[DFT (PBEsol)] orthorhombic Cu₃Ge: V/N = 12 Å³ per atom
[DFT (r2SCAN)] Sn₄CdHg₃S₈ (P-3m1, trigonal): V/N = 26 Å³ per atom
[PET-OMat-S+D3(BJ) (machine-learned potential)] P₂S₃ (P2₁/c, monoclinic): V/N = 22 Å³ per atom
[DFT (r2SCAN)] Ru₂Pd₂SbAs (P-4m2, tetragonal): V/N = 17 Å³ per atom
[DFT-LDA] Mo₃VTe₂Se₆ (Pm, monoclinic): V/N = 20 Å³ per atom
[PET-OMat-S (machine-learned potential)] BaFeCuGa5 (C2/m): V/N = 19 Å³ per atom
[DFT (r2SCAN)] Ti₃Ni₂Al (P4/mmm, tetragonal): V/N = 14 Å³ per atom
[r2SCAN+D3(BJ)] W₂MoSe₄Te₂ (Cm, monoclinic): V/N = 22 Å³ per atom
[DFT (PBEsol)] Ta₂Ru₃Al (P4/mmm, tetragonal): V/N = 15 Å³ per atom
[PET-MAD-S 1.6 (machine-learned potential)] Ti₃Ni₂ (P4/mmm, tetragonal): V/N = 14 Å³ per atom
[DFT (r2SCAN)] Rb₂CaZn₂S₄ (C2/m, monoclinic): V/N = 25 Å³ per atom
[DFT (PBEsol)] La2RhAs2 (P63/mmc): V/N = 24 Å³ per atom